{"compound": "Ag₃GeTe₄", "space_group": "I4̄2m", "method": "r2SCAN+rVV10", "shear modulus [GPa]": 9, "tensile modulus [GPa]": 26}
{"compound": "ilmenite-type ZnSnO3", "space_group": "R-3", "method": "r2SCAN meta-GGA", "volume [Å^3/atom]": 11.4}